Simulation summary

With HSE06 hybrid DFT, we obtain for La_{Hf} in o-hafnium oxide in Pca2₁ (charge +1, spin 1, about C1 symmetry, nucleus: Hf with 7 O at 2.02 to 2.23 Å, 2.19 Å from the atom with the most spin) (remark: a lower, rearranged state exists; the defect's images may have set the spin's place; the electron may be partly the host's own) a net spin on the atom (in its Voronoi cell) of -0.019 electrons, a net s spin on the atom (in its PAW sphere) of -0.001 electrons, a net p spin on the atom (in its PAW sphere) of -0.001 electrons and a net d spin on the atom (in its PAW sphere) of -0.018 electrons.
With PBEsol on HSE06 geometries, we obtain for the (Va_{Si} + S_{C}) complex in 4H-silicon carbide in P6₃mc (4H polytype, charge +1, spin 3/2, on the hexagonal site of Si and the quasi-cubic site of C, about Cs symmetry, nucleus: Si with 4 C at 1.84 to 1.89 Å, 1.84 Å from the atom with the most spin) (remark: a state with opposed spins is lower; the ground state is unsure) a net spin on the atom (in its Voronoi cell) of 0.015 electrons.
With r²SCAN on HSE06 geometries, we obtain for the (Fᵢ + Ti_{Zr}) complex in m-zirconia (charge -2, spin 1/2, about C1 symmetry, nucleus: Zr with 7 O at 2.08 to 2.25 Å, 3.39 Å from the atom with the most spin) a net spin on the atom (in its Voronoi cell) of 0.007 electrons.
Calculations on the (Si_{N} + B_{Si}) complex in beta-silicon nitride (charge +1, spin 1/2, on the N site with 3 Si at a mean 1.73 Å, about C1 symmetry, nucleus: Si with 4 N at 1.72 to 1.75 Å, 4.04 Å from the atom with the most spin) with DD-PBE0 on HSE06 geometries yield a net spin on the atom (in its Voronoi cell) of 0.011 electrons.
Calculations on the (Coᵢ + Zn_{Si}) complex in Si (silicon) (charge 0, spin 1/2, about Cs symmetry, nucleus: Si with 4 Si at 2.34 to 2.36 Å, 4.8 Å from the atom with the most spin) with PBEsol on HSE06 geometries (remark: the ground state is unsure; may be spin-contaminated) yield a net spin on the atom (in its Voronoi cell) of -0.013 electrons.
Calculations on Ru_{Ge} in Ge (germanium) (at the measured lattice, charge -1, spin 1/2, about C3v symmetry, nucleus: Ge with 4 Ge at 2.44 to 2.45 Å, 10.16 Å from the atom with the most spin, mean of 3 alike) with DD-PBE0 on HSE06 geometries (remark: sensitive to the k-mesh) yield a net spin on the atom (in its Voronoi cell) of 0.009 electrons.
With DD-PBE0 on HSE06 geometries, we obtain for the (O_{As} + As_{Ga}) complex in GaAs (gallium arsenide) (charge 0, spin 1/2, about C3v symmetry, nucleus: As with 4 Ga at 2.45 to 2.48 Å, 8.31 Å from the atom with the most spin, mean of 6 alike) (remark: this charge is never the stable one; the cell is far too small for this state) a net spin on the atom (in its Voronoi cell) of 0.010 electrons.